{"compound": "Mn-doped SiGe (F-43m, 7.3×10²⁰ cm⁻³, 3.12% of Ge sites substituted)", "system": "ordered alloy, neutral dopants in a periodic supercell, undoped r2SCAN lattice parameters, without SOC", "method": "LAK on r²SCAN geometries", "remark": "not checked against measurements; its carriers are neither clearly free nor bound", "L-valley energy relative to the conduction band minimum in the undoped host [eV]": 0.451, "change with doping in the height of the L valley above the conduction band edge [eV]": 0.060}